HSE06 predicts that YCO (space group C2/m, monoclinic) has a mean distance between the yttrium site and the 4 closest atoms of 2.253 angstrom.